Simulation summary

Ra2NbVO6 [I4/mmm] was studied in r²SCAN+U, where its magnetization M equals 0.00 Bohr magnetons per atom.

Within r²SCAN+U, Cu6MoO8 [Pm-3] is found to have a magnetization M of 0.00 Bohr magnetons per atom.

Ce2O2Se [P-3m1] was studied in r2SCAN, where its magnetization M equals 0.00 Bohr magnetons per atom.

Ag3BrF5 [C2/m] was studied in r2SCAN, where its magnetization M equals 0.00 Bohr magnetons per atom.

Within r2SCAN, Sc4Co2PtZn [R-3m] is found to have a magnetization M of 0.00 Bohr magnetons per atom.

Co2NiGe [P4/mmm] was studied in r2SCAN, where its magnetization M equals 0.00 Bohr magnetons per atom.

Ba4SrIn [P4/mmm] was studied in r2SCAN, where its magnetization M equals 0.00 Bohr magnetons per atom.

Within r2SCAN, Ti6ZnBi [Pm-3] is found to have a magnetization M of 0.00 Bohr magnetons per atom.